{"formula": "bare Mo(110)", "case": "surface Mo atom (bonded to 10 Mo, and to C of the adsorbate; level with the adsorbate-free surface's top heavy atom) beside the adsorbed product of the step C5H5* → C5H4* + H* (earlier: Cp is adsorbed alone), coverage 0.89 per nm²", "xc": "r²SCAN ΔSCF on r²SCAN+rVV10 geometries", "remark": "its lab check passed, but had no case like this; the product may have lower forms", "Fermi-referenced Mo 3d5/2 XPS binding energy calibrated to a single measured peak [eV]": 227.66, "Mo 3d5/2 binding energy shift relative to the substrate peak [eV]": -0.24, "Mo 3d5/2 core-level shift excluding final-state screening, relative to the same line of the substrate [eV]": -0.10, "final-state contribution to the Mo 3d5/2 core-level shift relative to the substrate peak [eV]": -0.14}